Simulation summary

| compound | functional | density of states N(E) averaged over approximately E_F ± 0.2 eV [states/eV per atom] | mean magnitude of the group velocity on the Fermi surface [10⁵ m/s] |
|---|---|---|---|
| alpha-molybdenum diboride | rVV10 | 0.502 | 6.406 |